Computed values

Calculations on AlGaSb2 in Cm, No. 8 with GGA-PBEsol yield a mean Sb–neighbor distance (4 nearest neighbors) of 2.659 angstrom.